crystal & space group & case & experimental value & theory & remark & result \\
\hline
fivefold site on the (01-12) surface of GaF$_3$ & - & reaction Ga* + 3 F* + 2 N2H4(g) → Ga vacancy + GaF3(N2H4)2(g) at a top Ga atom (originally bonded to 5 F), 2.01 nm² cell & - & RPBE//r2SCAN+rVV10 & not checked against measurements & overall reaction energy per atom removed 0.36 eV \\
In2O3 & Ia-3 & bixbyite-type structure & a = 10.11 Å (cubic) & RPBE & - & lattice constant a 10.379 Å \\